Computed values

| compound | symmetry | method | volume [Å³ per atom] |
|---|---|---|---|
| Ga3O6Sc | R3 | PBE | 11 |